DFT results

the reaction Rh(acac)2* → Rh(acac)* + acac* on Rh(111), acac: acetylacetonate
functional: harmonic transition-state theory on optB88-vdW//rev-vdW-DF2
remark: the same calculation in rev-vdW-DF2 missed its lab check on barriers; DFT didn't follow the whole path
log₁₀ of the forward rate constant kf (s⁻¹) at 200 °C: 2.5
log₁₀ of the forward rate constant kf (s⁻¹) at 300 °C: 4.5
log₁₀ of the forward rate constant kf (s⁻¹) at 400 °C: 6.0
log10 of the reverse reaction rate per site in s⁻¹ at unit coverages and 300 °C: 9.3

CNC(CH2)NC* on Co/Si-terminated CoSi(100)
functional: RPBE//rev-vdW-DF2
remark: the same calculation in rev-vdW-DF2 missed its lab check
formation energy relative to CH4(g), NH3(g) and H2(g): 7.94 eV

bare Cu(111), reaction Ti(NMe2)4 → Ti(NMe2)3* + NMe2* (Ti(NMe2)4 = tetrakis(dimethylamido)titanium), 0.88 nm² cell
functional: optB88-vdW//r2SCAN+rVV10
remark: r2SCAN+rVV10 missed its lab check on barriers; crowded by its periodic images
activation barrier relative to the adsorbed state: 0.70 eV
ETS − E(separated reactants): -0.49 eV

interstitial H atom in the vicinity of the a-Al2O3/a-In3GaZn2O8 interface, 0.2 Å from interface 2 in a-Al2O3, bonded to 1 O for q = +1 and to 1 Ga for q = -1, EF at the VBM of a-In3GaZn2O8, relative to H2 molecules
functional: HSE06
remark: one site in one model; not checked against measurements
formation energy for a defect charge of -1: 3.77 eV